We ran MACE-MPA-0 (machine-learned potential) on SnSi3GeO9 (space group C2) and found that its shear modulus (Hill average) is 34.89 GPa, its Young's modulus (Hill average) is 92.87 GPa, its highest zone-centre vibration of the computed cell is 1045 cm⁻¹, its energy of mixing from SnGe4O9 and SnSi4O9 in the C2 structure is -28.15 meV/atom, its Poisson's ratio (Hill average) is 0.331 and its longitudinal speed of sound in a polycrystal is 5.793 km/s. When Cd2Zn4SeS5 (space group P1, No. 1) is calculated with PET-MAD-S 1.6 (machine-learned potential), the shear modulus (Hill average) is 25.97 GPa, the Young's modulus (Hill average) is 69.00 GPa, the highest zone-centre vibration of the computed cell is 321.0 cm⁻¹, the energy of mixing from CdZn2Se3 and CdZn2S3 in the Cc structure is 3.481 meV/atom, the Poisson's ratio (Hill average) is 0.329 and the longitudinal speed of sound in a polycrystal is 4.703 km/s. When InSiS3 (space group C2/m, No. 12) is calculated with MACE-MPA-0+D3(BJ) (machine-learned potential), the shear modulus (Hill average) is 17.92 GPa, the Young's modulus (Hill average) is 46.53 GPa, the highest zone-centre vibration of the computed cell is 483.4 cm⁻¹ and the Poisson's ratio (Hill average) is 0.298. When ZrVPb (space group I4/mmm, No. 139) is calculated with PET-MAD-S 1.6 (machine-learned potential), the shear modulus (Hill average) is 40.96 GPa, the Young's modulus (Hill average) is 108.8 GPa, the elastic constant C11 is 129.1 GPa, the elastic constant C12 is 97.52 GPa, the elastic constant C13 is 77.14 GPa and the elastic constant C33 is 191.9 GPa. We ran MACE-MPA-0 (machine-learned potential) on HfRuCoZn (space group F-43m, No. 216) and found that its shear modulus (Hill average) is 69.21 GPa, its Young's modulus (Hill average) is 183.9 GPa, its elastic constant C11 is 245.9 GPa, its elastic constant C12 is 145.3 GPa, its elastic constant C44 is 85.71 GPa and its Poisson's ratio (Hill average) is 0.329. When CsMgAgTe2 (space group Cmme) is calculated with SevenNet-0 (machine-learned potential), the shear modulus (Hill average) is 4.50 GPa, the Young's modulus (Hill average) is 11.87 GPa, the Poisson's ratio (Hill average) is 0.319, the longitudinal speed of sound in a polycrystal is 1.939 km/s, the transverse speed of sound in a polycrystal is 1.000 km/s and the elastic Debye temperature is 98.79 K. We ran LDA on Li4CuNI2 (space group Immm) and found that its shear modulus (Hill average) is 17.04 GPa, its Young's modulus (Hill average) is 44.20 GPa, its Poisson's ratio (Hill average) is 0.297, its longitudinal speed of sound in a polycrystal is 3.851 km/s and its transverse speed of sound in a polycrystal is 2.070 km/s. When BaAgZn2 (space group R-3m) is calculated with PET-OMAD-S (machine-learned potential), the shear modulus (Hill average) is 13.50 GPa, the Young's modulus (Hill average) is 36.48 GPa, the elastic constant C11 is 85.47 GPa, the elastic constant C12 is 43.99 GPa, the elastic constant C13 is 16.80 GPa and the elastic constant C33 is 58.47 GPa.